One impact of a neutral 25 eV Ar atom on Cl/Si(100) at a coverage of 10.2 atoms/nm² (starting from the clean p(2×2) buckled-dimer surface) (incident along the normal, aimed at a point 0.1 Å from the highest Si atom, on a line that passes 1.85 Å from Cl 1.0 Å above the top and 0.10 Å from Si at the top, slab at 0 K) was studied in RPBE on r2SCAN geometries (remark: not checked against measurements; one trajectory, not a mean), where its lasting energy change (of the relaxed slab and whatever left it, at rest, over the untouched slab and the free projectile) equals 1.00 eV.